Calculated properties

With MACE-MPA-0 (machine-learned potential), we obtain for YPdScO4 (space group I4mm) (remark: without LO-TO splitting) a highest zone-center phonon of 693 cm-1.

With HSE06@PBE, we obtain for In4GaP4As (space group Cm) ((001)-plane biaxial strain: -1%) (remark: doubtful: the k-mesh, or the interpolation on it, may be too coarse) a calculated smallest direct gap of 1.204 eV.